- gaseous TeMe(OSiMe3)⁺, doublet, cation of: methyl(trimethylsiloxo)tellurium: ωB97X-D3(BJ) Te-C distance (center to ligand) 2.083 Å, Te-O distance 1.858 Å, C-Te-O angle 94 degrees